With DFT (r2SCAN), we obtain for Pb₃P₆O₆N₈ [P-3] a first-neighbor distance r(P–O) of 1.53 angstrom, a first-neighbor distance r(P–N) of 1.59 angstrom and a first-neighbor distance r(Pb–O) of 2.64 angstrom.
With DFT (r2SCAN), we obtain for CsNaAu₂ [Pnma] a d_NN(Au–Au) of 2.85 angstrom, a first-neighbor distance r(Na–Au) of 2.99 angstrom and a first-neighbor distance r(Cs–Au) of 3.58 angstrom.
With DFT (r2SCAN), we obtain for Ho₄N₂S₃ [C2/m] a first-neighbor distance r(Ho–N) of 2.13 angstrom and a first-neighbor distance r(Ho–S) of 2.70 angstrom.
Calculations on CaScBi [P4/nmm] with r2SCAN+rVV10 yield a first-neighbor distance r(Sc–Bi) of 3.13 angstrom and a first-neighbor distance r(Ca–Bi) of 3.27 angstrom.